Computed values

At the r²SCAN on HSE06 geometries level, chlorine at the carbon position in 4H-silicon carbide (4H polytype, charge 0, spin 1/2, on the hexagonal site of C, about Cs symmetry, nucleus: C with 4 Si at 1.88 to 1.89 Å, 4.38 Å from the atom with the most spin) (remark: in a test radical the isotropic part was over 25% off the all-electron value) shows an A$_{iso}$(¹³C) of 22.6 MHz and an axial component b of the carbon-13 hyperfine tensor (A∥ = a + 2b) of 1.58 MHz.